Calculated properties

With r2SCAN+U shifted to the HSE06 gap, we obtain for CrCsF₆Sr (Imma) a real part of the refractive index for E ∥ a at 589 nm of 1.47, a refractive index along the b axis at 589 nm of 1.50 and a refractive index n in the crystallographic c direction at λ = 589 nm of 1.50.

Calculations on NiNpO₈Pb₂ (Cmmm) with r2SCAN+U shifted to the HSE06 gap yield a real part of the refractive index for E ∥ a at 589 nm of 2.37, a refractive index along the b axis at 589 nm of 2.29 and a refractive index n in the crystallographic c direction at λ = 589 nm of 2.52.

With r2SCAN+U+rVV10 shifted to the HSE06 gap, we obtain for Cl₈Cs₃Mn₂Tl (P3̄m1) an ordinary index n_o at 589 nm (E ⊥ c) of 1.72 and a refractive index n in the crystallographic c direction at λ = 589 nm of 1.77.

With r2SCAN+rVV10 shifted to the HSE06 gap, we obtain for arsenic pentafluoride (P6₃/mmc) an ordinary index n_o at 589 nm (E ⊥ c) of 1.42 and a refractive index n in the crystallographic c direction at λ = 589 nm of 1.43.

With r2SCAN+U shifted to the HSE06 gap, we obtain for Ba5Fe3W2O15 (C2/m) an index of refraction at 13° to the a-axis for a wavelength of 589 nm of 2.37, a n(589 nm) at 57° from c of 2.37 and a refractive index along the b axis at 589 nm of 2.40.

With r2SCAN+rVV10 shifted to the HSE06 gap, we obtain for LiTbTe₂ (P3̄m1) an ordinary index n_o at 589 nm (E ⊥ c) of 3.53 and a refractive index n in the crystallographic c direction at λ = 589 nm of 3.22.

Calculations on BiCaI₆Tl (P312) with r2SCAN shifted to the HSE06 gap + spin-orbit coupling yield an ordinary index n_o at 589 nm (E ⊥ c) of 2.91 and a refractive index n in the crystallographic c direction at λ = 589 nm of 2.83.

Calculations on Al₂S₂Se₂Sr (Cccm) with r2SCAN+rVV10 shifted to the HSE06 gap yield a real part of the refractive index for E ∥ a at 589 nm of 2.31, a refractive index along the b axis at 589 nm of 2.18 and a refractive index n in the crystallographic c direction at λ = 589 nm of 2.26.

With r2SCAN+U shifted to the HSE06 gap, we obtain for TlBi2CrO6 (R3) an ordinary index n_o at 589 nm (E ⊥ c) of 2.62 and a refractive index n in the crystallographic c direction at λ = 589 nm of 2.53.

Calculations on C₁₉H₁₆FeOS (P1) with r2SCAN+rVV10 shifted to the HSE06 gap yield a refractive index at 589 nm normal to the ac plane of 1.72, an index of refraction at 31° to the a-axis for a wavelength of 589 nm of 1.92 and a n(589 nm) at 18° from c of 2.05.

Calculations on Cl₂CuO₁₂Te₄Zn₄ (P1̄) with r2SCAN shifted to the HSE06 gap yield a n(589 nm) at 54° from c of 1.84, a n(589 nm) at 37° from c of 1.92 and an index of refraction at 22° to the a-axis for a wavelength of 589 nm of 1.95.

Calculations on Br (Cmce) with r2SCAN+rVV10 shifted to the HSE06 gap yield a real part of the refractive index for E ∥ a at 589 nm of 1.70, a refractive index along the b axis at 589 nm of 2.85 and a refractive index n in the crystallographic c direction at λ = 589 nm of 3.69.

Calculations on PrNdO2Br2 (P4mm) with r2SCAN+rVV10 shifted to the HSE06 gap yield an ordinary index n_o at 589 nm (E ⊥ c) of 2.14 and a refractive index n in the crystallographic c direction at λ = 589 nm of 2.09.

Calculations on AgRbSe₃Th (Cmcm) with r2SCAN+rVV10 shifted to the HSE06 gap yield a real part of the refractive index for E ∥ a at 589 nm of 2.69, a refractive index along the b axis at 589 nm of 2.44 and a refractive index n in the crystallographic c direction at λ = 589 nm of 2.69.

Calculations on Ba3TiMoO8 (R3m) with r2SCAN shifted to the HSE06 gap yield an ordinary index n_o at 589 nm (E ⊥ c) of 1.98 and a refractive index n in the crystallographic c direction at λ = 589 nm of 2.00.

Calculations on Fr₂Rh₃Se₄ (Fmmm) with r2SCAN+rVV10 shifted to the HSE06 gap yield a real part of the refractive index for E ∥ a at 589 nm of 3.87, a refractive index along the b axis at 589 nm of 3.79 and a refractive index n in the crystallographic c direction at λ = 589 nm of 2.77.

Calculations on AgS₄SnY (Imma) with r2SCAN shifted to the HSE06 gap yield a real part of the refractive index for E ∥ a at 589 nm of 2.75, a refractive index along the b axis at 589 nm of 2.79 and a refractive index n in the crystallographic c direction at λ = 589 nm of 2.81.

Calculations on AgI₂Tl (I4/mcm) with r2SCAN+rVV10 shifted to the HSE06 gap yield an ordinary index n_o at 589 nm (E ⊥ c) of 2.68 and a refractive index n in the crystallographic c direction at λ = 589 nm of 2.73.

Calculations on NaOSbSr₂ (P4/mmm) with r2SCAN+rVV10 shifted to the HSE06 gap yield an ordinary index n_o at 589 nm (E ⊥ c) of 2.87 and a refractive index n in the crystallographic c direction at λ = 589 nm of 2.75.

Calculations on FI₃PdRb₂ (Amm2) with r2SCAN+rVV10 shifted to the HSE06 gap yield a real part of the refractive index for E ∥ a at 589 nm of 1.80, a refractive index along the b axis at 589 nm of 2.61 and a refractive index n in the crystallographic c direction at λ = 589 nm of 2.23.

Calculations on AgO₂PoRb₅ (P4/mmm) with r2SCAN+rVV10 shifted to the HSE06 gap yield an ordinary index n_o at 589 nm (E ⊥ c) of 1.94 and a refractive index n in the crystallographic c direction at λ = 589 nm of 2.06.

With r2SCAN+rVV10 shifted to the HSE06 gap, we obtain for InNpBr4 (C2/c) a refractive index along the b axis at 589 nm of 2.00, an index of refraction at 61° to the a-axis for a wavelength of 589 nm of 2.01 and a n(589 nm) at 23° from c of 2.08.

With r2SCAN+rVV10 shifted to the HSE06 gap, we obtain for C₆H₁₈Cl₂MnN₁₈O₄ (P3) an ordinary index n_o at 589 nm (E ⊥ c) of 1.67 and a refractive index n in the crystallographic c direction at λ = 589 nm of 1.73.

Calculations on BaBr₈Cd₃ (R3̄m) with r2SCAN+rVV10 shifted to the HSE06 gap yield an ordinary index n_o at 589 nm (E ⊥ c) of 1.99 and a refractive index n in the crystallographic c direction at λ = 589 nm of 1.96.

With r2SCAN+rVV10 shifted to the HSE06 gap, we obtain for C7H11O15S2Sc3 (P-1) an index of refraction at 30° to the a-axis for a wavelength of 589 nm of 1.64, a refractive index approximately perpendicular to (001) at a wavelength of 589 nm of 1.82 and a refractive index at 589 nm for light polarized at 33° to b of 1.82.

Calculations on ClIMg (C2/m) with r2SCAN+rVV10 shifted to the HSE06 gap yield an index of refraction at 25° to the a-axis for a wavelength of 589 nm of 1.93, a n(589 nm) at 45° from c of 1.95 and a refractive index along the b axis at 589 nm of 1.97.

With r2SCAN shifted to the HSE06 gap, we obtain for Cs₂O₈P₂Zr (P3̄m1) an ordinary index n_o at 589 nm (E ⊥ c) of 1.64 and a refractive index n in the crystallographic c direction at λ = 589 nm of 1.63.

With r2SCAN+rVV10 shifted to the HSE06 gap, we obtain for C₁₁H₁₉NO₈ (P2₁) a n(589 nm) at 26° from c of 1.62, a refractive index along the b axis at 589 nm of 1.66 and an index of refraction at 21° to the a-axis for a wavelength of 589 nm of 1.66.

Calculations on Br₆PbZr (C2/m) with r2SCAN+rVV10 shifted to the HSE06 gap yield a refractive index along the b axis at 589 nm of 2.16, a n(589 nm) at 24° from c of 2.32 and an index of refraction at 41° to the a-axis for a wavelength of 589 nm of 2.41.

Calculations on As₄In₂MgSn (I4̄2m) with r2SCAN+rVV10 shifted to the HSE06 gap yield an ordinary index n_o at 589 nm (E ⊥ c) of 3.79 and a refractive index n in the crystallographic c direction at λ = 589 nm of 3.85.

With r2SCAN shifted to the HSE06 gap, we obtain for La3ZnAlS7 (P63) an ordinary index n_o at 589 nm (E ⊥ c) of 2.61 and a refractive index n in the crystallographic c direction at λ = 589 nm of 2.49.

Calculations on Cu₂GaO₇PrSr₂ (Ima2) with r2SCAN shifted to the HSE06 gap yield a real part of the refractive index for E ∥ a at 589 nm of 1.97, a refractive index along the b axis at 589 nm of 2.41 and a refractive index n in the crystallographic c direction at λ = 589 nm of 2.38.